Formula  Space group  System  Functional  Remark  Result
RuPdNi2Ge2  P4mm  -  PBEsol  -  lowest zone-center optical phonon frequency (negative if imaginary) 106.8 1/cm; phonon-limited in-plane resistivity ρ_ab at room temperature 66.36 micro-ohm cm; phonon resistivity ρ_ph parallel to c at room temperature 64.41 micro-ohm cm; total EPC strength λ 0.399; electron mean free path (EMFP) at room temperature 3.450 nm
LaSb₂O₄Cl  P4/mmm  -  PBEsol  -  elastic constant C13 35.06 GPa; elastic constant C33 100.8 GPa; elastic constant C44 13.68 GPa; Poisson's ratio (Voigt–Reuss–Hill average) 0.314; longitudinal sound velocity v_l (polycrystalline) 4.475 km/s; polycrystalline transverse sound velocity 2.331 km/s
SrMn₂Bi₂  P3̄m1  keeping the CaMn₂Bi₂ lattice  r²SCAN  -  calculated energy band gap 0.00 eV
ZrPd  P4/nmm  keeping the TaPd lattice  r²SCAN  without LO-TO splitting  highest-frequency Γ mode without LO–TO splitting 252 1/cm
ordered Sr₀.₂₅Ca₀.₇₅O  P4̄3m  -  MACE-MPA-0 (machine-learned potential)  -  V/N 19.5 Å^3/atom
CuAuCdSiTe₄  I4̄  -  PBEsol  -  formation energy per atom -0.10 eV atom⁻¹
Mo4Se7S  Cm  -  r2SCAN+rVV10  -  calculated energy band gap 0.00 eV
ZrNiGe  P4/nmm  -  PET-OMat-S (machine-learned potential)  -  formation energy per atom -0.74 eV atom⁻¹
CdHfO3  R-3  +0.8% biaxial strain in the (10-10) plane  HSE06  -  calculated energy band gap 4.49 eV
ordered MgSe₀.₅Te₀.₅  R3̄m  -  PBEsol  doubtful  static relative permittivity 21.1
RbBC  P63/mmc  -  HSE06  -  V/N 12.7 Å^3/atom
Heusler ZrPd2Al  Fm-3m  +3% biaxial strain in the (001) plane, other dimensions held  EAM (force field)  -  lowest zone-center optical phonon frequency (negative if imaginary) 106.8 1/cm